Within DFT-r2SCAN, Sr$_2$BiScO$_6$(10-1) (space group P2$_1$/c) is found to have a surface energy of 1.27 J/m2.

Within DFT-r2SCAN, TmZrGe$_4$(001) (space group Amm2) is found to have a surface energy of 1.56 J/m2.

Within r2SCAN+rVV10, the (110) surface of BaSr3Te2Se2 (space group P4/nmm) is found to have a surface energy of 0.42 J/m2.

The (20-23) surface of HfW4C5 (space group P63/mmc) was studied in DFT-r2SCAN, where its surface energy equals 3.41 J/m2.

The (11-2) surface of Sc7Hf12ZrMo4N24 (space group C2) was studied in DFT-r2SCAN, where its surface energy equals 2.23 J/m2.

Ni$_2$Mn$_2$Th$_5$N$_9$(001) (space group Immm) was studied in r2SCAN+rVV10, where its surface energy equals 1.62 J/m2.

Within DFT-r2SCAN, the (1-10) surface of LiCu3ZnSi2S7 (space group P1) is found to have a surface energy of 0.52 J/m2.

Within r2SCAN+rVV10, the (0001) surface of Sc2TeSe2 (space group R-3m) is found to have a surface energy of 0.14 J/m2.